Compound & Symmetry & Theory & Result \\
\hline
CdPt & P4/mmm, tetragonal & r²SCAN & average Bader volume per Pt atom 19.6 Å³; average Bader volume per Cd atom 14.4 Å³ \\
Sn₄AuCr & P4/mcc, tetragonal & r²SCAN & average Bader volume per Cr atom 13.8 Å³; average Bader volume per Au atom 23.7 Å³; average Bader volume per Sn atom 24.5 Å³ \\
Ir₇Co & Fm-3m, cubic & r²SCAN & average Bader volume per Co atom 9.3 Å³; average Bader volume per Ir atom 14.6 Å³ \\
Pt₂As₂O₇ & Fd-3m, cubic & r²SCAN & average Bader volume per Pt atom 12.6 Å³; average Bader volume per As atom 12.4 Å³; average Bader volume per O atom 10.7 Å³ \\
FeMnN₂ & I-42d, tetragonal & r²SCAN & average Bader volume per Mn atom 9.0 Å³; average Bader volume per Fe atom 9.7 Å³; average Bader volume per N atom 12.2 Å³ \\
Ag3ZnGaAl & P21/m & r²SCAN & average Bader volume per Ag atom 18.4 Å³; average Bader volume per Zn atom 14.3 Å³; average Bader volume per Ga atom 17.0 Å³; average Bader volume per Al atom 11.6 Å³ \\
Rb3Ac2ScS6 & C2/m & r²SCAN+rVV10 & average Bader volume per Rb atom 28.5 Å³; average Bader volume per Sc atom 10.9 Å³; average Bader volume per Ac atom 25.0 Å³; average Bader volume per S atom 34.9 Å³ \\
Sc2NbSi2 & P4/mbm & r²SCAN & average Bader volume per Sc atom 11.2 Å³; average Bader volume per Nb atom 22.1 Å³; average Bader volume per Si atom 23.1 Å³ \\
Al₅MnY & P4/mmm, tetragonal & r²SCAN & average Bader volume per Y atom 15.4 Å³; average Bader volume per Mn atom 23.9 Å³; average Bader volume per Al atom 17.6 Å³ \\
Y₄GeCSb & Cmcm, orthorhombic & r²SCAN & average Bader volume per Y atom 17.0 Å³; average Bader volume per Ge atom 42.4 Å³; average Bader volume per C atom 17.7 Å³; average Bader volume per Sb atom 45.1 Å³ \\
C₁₄H₁₄Cl₂N₂O₄ & P2₁, monoclinic & r²SCAN+rVV10 & average Bader volume per C atom 8.6 Å³; average Bader volume per H atom 5.8 Å³; average Bader volume per O atom 16.5 Å³; average Bader volume per N atom 13.0 Å³; average Bader volume per Cl atom 30.2 Å³ \\
AuBe5-type Ni₅U & - & r²SCAN & average Bader volume per U atom 17.5 Å³; average Bader volume per Ni atom 11.6 Å³ \\
FeSrBaO₄ & Cmcm, orthorhombic & r²SCAN+U & average Bader volume per Ba atom 22.0 Å³; average Bader volume per Sr atom 16.8 Å³; average Bader volume per Fe atom 6.9 Å³; average Bader volume per O atom 13.3 Å³ \\
ThBaCs₂Se₄ & P2/m, monoclinic & r²SCAN+rVV10 & average Bader volume per Cs atom 40.4 Å³; average Bader volume per Ba atom 28.0 Å³; average Bader volume per Th atom 23.0 Å³; average Bader volume per Se atom 41.6 Å³ \\
C₁₀H₅BrF₆O₃S & P-1, triclinic & r²SCAN+rVV10 & average Bader volume per C atom 8.9 Å³; average Bader volume per H atom 6.4 Å³; average Bader volume per O atom 16.5 Å³; average Bader volume per S atom 5.5 Å³; average Bader volume per Br atom 35.8 Å³; average Bader volume per F atom 14.6 Å³ \\
Mg₈Sb & I4/mmm, tetragonal & r²SCAN & average Bader volume per Mg atom 19.0 Å³; average Bader volume per Sb atom 52.6 Å³ \\
CeLa₂Cs₃S₆ & C2/m, monoclinic & r²SCAN+rVV10 & average Bader volume per Cs atom 37.6 Å³; average Bader volume per La atom 21.7 Å³; average Bader volume per Ce atom 20.9 Å³; average Bader volume per S atom 34.6 Å³ \\
In₂ZnIr₃ & P4/mmm, tetragonal & r²SCAN & average Bader volume per Ir atom 19.1 Å³; average Bader volume per Zn atom 10.0 Å³; average Bader volume per In atom 13.3 Å³ \\
InAgRb₂As₂ & Ibam, orthorhombic & r²SCAN+rVV10 & average Bader volume per Rb atom 29.3 Å³; average Bader volume per Ag atom 22.0 Å³; average Bader volume per In atom 20.4 Å³; average Bader volume per As atom 35.0 Å³ \\
AlAg₂TlSe₄ & I-4, tetragonal & r²SCAN+rVV10 & average Bader volume per Tl atom 26.0 Å³; average Bader volume per Ag atom 23.6 Å³; average Bader volume per Al atom 6.4 Å³; average Bader volume per Se atom 33.0 Å³ \\
ZnCuSc & P-62m, hexagonal & r²SCAN & average Bader volume per Sc atom 11.5 Å³; average Bader volume per Cu atom 19.0 Å³; average Bader volume per Zn atom 17.7 Å³ \\
Ir3In2S2 & R-3m & r²SCAN & average Bader volume per Ir atom 18.6 Å³; average Bader volume per In atom 16.5 Å³; average Bader volume per S atom 18.8 Å³ \\
NaB₃S₅ & P1, triclinic & r²SCAN & average Bader volume per Na atom 10.8 Å³; average Bader volume per B atom 4.2 Å³; average Bader volume per S atom 30.1 Å³ \\
CsSbBr₄ & P2₁/c, monoclinic & r²SCAN+rVV10 & average Bader volume per Cs atom 39.2 Å³; average Bader volume per Sb atom 23.0 Å³; average Bader volume per Br atom 40.0 Å³ \\